## Ru(cyclo[CH2CHCHCHCHCH])(PhEt) adsorbed on Ru(10-15), PhEt: ethylbenzene
r²SCAN+rVV10//rev-vdW-DF2 results
remark: the same calculation in rev-vdW-DF2 missed its lab check; some starts fell apart, so it may be short-lived
formation energy relative to Ru(s), CH4(g) and H2(g): 10.69 eV

## SiCl2SiCl3 adsorbed on Si-terminated ZrSi2(021) (axes c < a < b)
RPBE//rev-vdW-DF2 results
remark: the same calculation in rev-vdW-DF2 missed its lab check
ΔE_form with HCl, SiH4 and H2 gases as the energy reference: -3.28 eV

## interstitial hydrogen near the interface between amorphous HfO2 and the underlying amorphous InGaZnO4, 1.8 Å deep in amorphous HfO2 measured from interface 1, site bonded to 1 O for charge +1 and to 1 In + 1 Zn for charge -1, Fermi level at the VBM of amorphous InGaZnO4, H2 molecules as reservoir
r2SCAN meta-GGA results
remark: one site in one model; not checked against measurements
formation energy (q = +1): -2.59 eV

## SiBrCl2 adsorbed on Si-terminated TiSi(210) (axes b < c < a)
rev-vdW-DF2 results
remark: this method missed its lab check
E_f (vs. HCl(g), SiH4(g), HBr(g), H2(g)): -4.11 eV

## Mo((CH3)3CN)2(CH3NCH2)(N(CH3)2) adsorbed on Mo(110) precovered with 4.6 CN per nm², slab cell with a surface area of 1.75 nm²
rev-vdW-DF2 results
remark: this method missed its lab check on clean surfaces; the layer rearranges into a higher form than its reference, and a lower one may exist
formation energy relative to Mo(s), CH4(g), NH3(g) and H2(g): 8.32 eV
weakening of adsorption relative to the clean surface (positive if weaker): 2.67 eV

## molecular O2 at an interstitial site in a-In-Zn-O (In:Zn atomic ratio 1:1), at a site beside a void where it rests at charge 0 as a triplet O2 molecule, with O bonded to In at 2.60 Å, and O bonded to Zn at 2.29 Å, Zn at 2.40 Å, Fermi level at the conduction band minimum, against O2 gas
DD-PBE0 results
remark: a learned potential made the glass; not checked against measurements, and a related check on crystals missed; without dispersion; one site in one model
defect formation energy, q = 0: 1.93 eV
defect formation energy, q = -2: 0.43 eV

## WO(C2H4)Cl3 adsorbed on W(110)
r²SCAN+rVV10//rev-vdW-DF2 results
remark: the same calculation in rev-vdW-DF2 missed its lab check; a bond is so stretched that an adsorbate may be little more than its pieces; some starts fell apart, so it may be short-lived
E_form (ref. W(s), CH4(g), HCl(g), H2O(g), H2(g)): -4.32 eV

## F-for-O substitution in amorphous In-Zn oxide with 5 In to every 1 Zn, O site, originally CN = 3 with r(O–In) = 2.04, 2.06, 2.08 Å, EC − EF = 0, w.r.t. ½F2 and ½O2
HSE06 (relaxed in HSE06) results
remark: a learned potential made the glass; not checked against measurements; one site in one model; a lower form of another sort isn't counted
defect formation energy, q = +1: -1.52 eV

## Ir(CH2CHCH) adsorbed on Ir(211)
RPBE//rev-vdW-DF2 results
remark: the same calculation in rev-vdW-DF2 missed its lab check
formation energy relative to Ir(s), CH4(g) and H2(g): 2.95 eV

## CH2CHCH adsorbed on the Al-terminated θ-CuAl2(001) surface
r²SCAN+rVV10//rev-vdW-DF2 results
remark: the same calculation in rev-vdW-DF2 missed its lab check
energy of formation from CH4(g) and H2(g): 2.75 eV

## Cl on O's site in amorphous In-Ga-Zn oxide (In:Ga:Zn = 1:4:1), at an O site originally bonded to Ga at 1.88 Å, Ga at 1.89 Å, Ga at 2.00 Å, Fermi level at the conduction band minimum, against ½Cl2 and ½O2
HSE06 hybrid DFT results
remark: a learned potential made the glass; not checked against measurements; one site in one model; may include the glass's own relaxation; includes a lasting rearrangement of the glass
defect formation energy, q = +1: 2.75 eV

## atomic H on CO-precovered Rh(111) (7.9 CO/nm²), slab cell with a surface area of 1.01 nm²
r²SCAN+rVV10//rev-vdW-DF2 results
remark: the same calculation in rev-vdW-DF2 missed its lab check on clean surfaces; the slab's lower magnetic state isn't used
formation energy relative to H2(g): -0.46 eV
weakening of adsorption relative to the clean surface (positive if weaker): 0.17 eV

## Sc(cyclo[C(CH2)CHCHCHCH])(MeCp)2 adsorbed on Al/Sc-terminated Al3Sc(111)
RPBE//rev-vdW-DF2 results
remark: the same calculation in rev-vdW-DF2 missed its lab check; a bond is so stretched that an adsorbate may be little more than its pieces
formation energy relative to Sc(s), CH4(g) and H2(g): 20.07 eV

## SiBr2N(CH3)2 adsorbed on Si-terminated TaSi2(10-12)
optB88-vdW//rev-vdW-DF2 results
remark: the same calculation in rev-vdW-DF2 missed its lab check
formation energy against CH4(g), NH3(g), SiH4(g), HBr(g) and H2(g): -1.96 eV

## AlClI* on Al/Ir-terminated IrAl(110)
r²SCAN+rVV10//rev-vdW-DF2 results
remark: the same calculation in rev-vdW-DF2 missed its lab check; some starts fell apart, so it may be short-lived
formation energy relative to Al(s), HCl(g), HI(g) and H2(g): -4.55 eV

## substitutional nitrogen impurity (N_O) in amorphous In-Ga-Zn-O of composition In:Ga:Zn = 3:2:1, O site, originally CN = 3 with r(O–In) = 2.08, 2.13, 2.27 Å, EC − EF = 0, w.r.t. ½N2 and ½O2
r2SCAN meta-GGA results
remark: a learned potential made the glass; not checked against measurements, and a related check on crystals missed; a single hole may be bound too weakly; one site in one model
defect formation energy, q = 0: 4.54 eV